First-principles data

Formula	Space group	System	Method	H_i donor transition level below the CBM, calculated with DD-RSH-CAM [eV]	E_A − E_VBM of the defect (DD-RSH-CAM) [eV]	DD-RSH-CAM energy separation between the deepest defect level and the nearer of the VBM and CBM [eV]	ΔE_form(H_i, q = +1, E_F = E_VBM) from DD-RSH-CAM with a H2(g) reservoir [eV]
Y2Si3O3N4	P21	interstitial H	the study of a defect in DD-RSH-CAM (with r2SCAN+rVV10's lattice and size correction)	1.99	3.64	1.99	-1.89